{"formula": "EuCO3", "sg": "Pnma", "xc": "r²SCAN", "occupation n_5d per Eu atom": 0.7, "Eu 5d-band center vs. VBM (occupied states) [eV]": -7.50, "occupation n_4f per Eu atom": 7.0, "Eu 4f-band center vs. VBM (occupied states) [eV]": -0.15, "occupation n_2p per C atom": 1.4, "C 2p-band center vs. VBM (occupied states) [eV]": -10.35}
{"formula": "Sc₂AgSn₃", "sg": "C2/c, #15", "xc": "r²SCAN", "volume-normalized absorption cross section of a small nanosphere in water (400–700 nm) [μm²/μm³]": 13, "volume-normalized absorption cross section of a small nanosphere in water (700–1350 nm) [μm²/μm³]": 3.8}
{"formula": "C₁₉H₁₅NO₃S", "sg": "P1̄, #2", "xc": "r2SCAN+rVV10", "electron effective mass mn* (density of states) [m_0]": 6.5, "effective DOS Nc (T = 300 K) [cm⁻³]": 4.2e+20, "energy separation between the two lowest conduction bands [eV]": 0.09, "hole effective mass [m_0]": 4.7, "hole density-of-states effective mass [m_0]": 7.7, "effective density of states at the valence band edge at 300 K [cm⁻³]": 5.4e+20}
{"formula": "SrCa₃Pt₄", "sg": "P4/mmm, #123", "xc": "r²SCAN", "minimum Ca–Pt interatomic distance [angstrom]": 2.99, "minimum Sr–Pt interatomic distance [angstrom]": 3.10}
{"formula": "YSc₃O₆", "sg": "P2₁/m, #11", "xc": "r²SCAN", "r²SCAN energy gap without spin-orbit interaction [eV]": 3.19}
{"formula": "SnNb₃(PO₄)₆", "sg": "R3, #146", "xc": "r²SCAN", "pressure derivative of the band gap [meV/GPa]": 19.2, "calculated V(dE_g/dV) [eV]": -1.19, "calculated logarithmic volume derivative of the minimum direct bandgap [eV]": -1.09, "bulk modulus B [GPa]": 62.0}
{"formula": "Mg3Au2In", "sg": "P4/mmm", "xc": "r²SCAN", "average volume per atom [Å3/atom]": 19}
{"formula": "K₂CoS₂", "sg": "Ibam, #72", "xc": "r2SCAN+rVV10 shifted to the HSE06 gap", "refractive index extrapolated to infinite wavelength": 1.91, "ion-clamped dielectric constant": 3.66, "index of refraction n for 589 nm light": 1.98, "long-wavelength birefringence": 0.152, "birefringence (λ = 589 nm)": 0.190, "νd": 19}
{"formula": "BaPtPb3", "sg": "I4mm", "xc": "r²SCAN", "ε2 at 3 eV excluding the intraband (Drude) term": 13, "ε2 at 5 eV excluding the intraband (Drude) term": 6.3}
{"formula": "NaAgPuSe₃", "sg": "Cmcm, #63", "xc": "r2SCAN+rVV10", "ΔHf [eV atom⁻¹]": -1.2}
{"formula": "YbAuZn", "sg": "Pnma, #62", "xc": "r²SCAN", "density of states at the Fermi energy including spin-orbit interaction [per eV per atom]": 1.20}
{"formula": "Zr₃Pd₇", "sg": "C2/m, #12", "xc": "r²SCAN", "L* (CIELAB colour)": 77, "a* (CIELAB colour)": 0.00, "color parameter b*": -3, "CIELAB chroma C*": 3}